Formula, Symmetry, System, Theory, Result
Rb2NpO4, "I4/mmm, no. 139", temperature: 300, r2SCAN+U, "Γ_4ph/Γ_total of heat-carrying phonons at room temperature (r2SCAN+U, BTE) 14.0 %; thermal-conductivity-weighted median phonon mean free path Λ50 at room temperature (Boltzmann transport, r2SCAN with Hubbard U) 9.3 nm"
LiBe2GaSe4, "I-4, no. 82", temperature: 300, Boltzmann equation in the hybrid HSE06, average lattice thermal conductivity at room temperature from the Boltzmann transport equation (HSE06) 19.70 W/(m·K); lowest principal lattice thermal conductivity (LTC) at room temperature from an HSE06 phonon BTE calculation 18.05 W/(m·K); HSE06 Boltzmann-transport lattice thermal conductivity anisotropy (highest/lowest direction) at room temperature 1.14; average phonon linewidth-to-frequency ratio at room temperature from the Boltzmann transport equation with HSE06 0.68 %; relative weight of the Wigner coherence term in κ_lat at room temperature (BTE with the HSE06 hybrid functional) 0.32 %